DFT results

ωB97M-V//r²SCAN+rVV10 gives AsH3 adsorbed on Si(111) with monolayer CH3 termination of the top Si atoms (adsorbed without dissociation, 0.87/nm²) (remark: not checked against measurements) a binding energy to the surface (negative if bound) of -0.17 eV.
DD-PBE0 gives interstitial F in amorphous In-Ga-Zn oxide (In:Ga:Zn = 4:2:3) (at a site where it rests at charge -1 as a fluoride ion, with F bonded to Zn at 2.01 Å, In at 2.35 Å, Zn at 2.46 Å, Fermi level at the conduction band minimum, against ½F2) (remark: a learned potential made the glass; not checked against measurements; one site in one model) a formation energy in charge state -1 of -2.90 eV.
PBEsol ΔSCF on r²SCAN+rVV10 geometries gives a C atom (in C7H9Ru; bonded to 3 C and Ru) of the adsorbed product of the step O-H* + Ru(EtCp)(dmpd) → O-Ru(EtCp)* + Hdmpd (dmpd = 2,4-dimethylpentadienyl) on α-cristobalite SiO2(101) with 4.9 Q³ silanols/nm² (surface coverage 0.61 nm⁻²) (remark: not checked against measurements; the product may have lower forms) a core-level C 1s binding-energy shift (relative to C bonded to 3 C and Ru in gaseous Ru(EtCp)(dmpd), 1.42, 1.43, 1.50 and 2.23 Å from its heavy neighbours) of 0.44 eV.
RPBE//r²SCAN+rVV10 gives the reaction Al* + TMEDA(g) → Al(TMEDA)* (TMEDA = tetramethylethylenediamine) at a top Al atom (originally bonded to 5 F) on 5-fold site of α-AlF3(01-12) (1.92 nm^2 surface supercell) (remark: not checked against measurements) a ΔE_uptake of the ligand of -0.22 eV.
rev-vdW-DF2 on r²SCAN+rVV10 geometries predicts that the reaction Si-CH3 + HCl → Si-Cl + CH4 of one molecule with one Si-CH3 bond in organosilicate glass (SiCOH) with one methyl group to three Si (modelled as Si30C10O55H30) (at one 1.83 Å bond picked as typical, with the attacked Si bonded to 3 O and 1 C, and the leaving C to 3 H and 1 Si at angles of 110°, 110° and 112° to the bond) (remark: the same calculation in r2SCAN+rVV10 missed its lab check on reaction energies; the glass is a bond-switching model) has a ΔEr (free gas + empty glass → reacted glass + free gaseous byproduct, < 0 if favorable) of -0.90 eV.
harmonic free energies on optB88-vdW//rev-vdW-DF2 gives an adlayer of atomic Cl on Sc/Si-terminated ScSi(010) (axes c < a < b) (1.16 nm² cell) (remark: not checked against measurements; rough, and ignores reactions; a lower bound, as no denser layer was counted) a θeq at 200 °C and 10 Pa Cl2 of 10.3 per nm², a θeq at 300 °C and 10 Pa Cl2 of 10.3 per nm² and a θeq at 400 °C and 10 Pa Cl2 of 10.3 per nm².
HSE06 on r²SCAN+rVV10 geometries gives a free-standing (110) film of 6 cation layers cut from tetragonal (P42/nmc) ZrO2 (indexed on a 3.6 × 3.6 × 5.2 Å cell, at -1.5% biaxial strain, bare) (remark: not checked against measurements; it may have no barrier to the lower form; only metastable; the k-mesh can miss a band edge) an average bulk-based EA of the two surfaces of 3.30 eV.
HSE06 ΔSCF on r²SCAN geometries gives Sn_Ga-Li_Zn in InGaZnO4 (space group P2/m) (Ga and Zn ordered in rows, charge 0, atom: Li with 5 O at 1.92 to 2.47 Å, part of the defect) (remark: such values missed their lab check, which had only other elements) a Li 1s binding energy minus that of lithium substituting for zinc in charge state -1 of 0.53 eV.